With SevenNet-0 (machine-learned potential), we obtain for the (100) surface of RuNiCuAl2 (I4mm) (7.4 Å film) a surface energy of 2.06 J/m². Calculations on Tl2MnBr2Cl4 (I4/mmm) with PET-OMat-S (machine-learned potential) yield a formation energy of -1.09 eV per atom.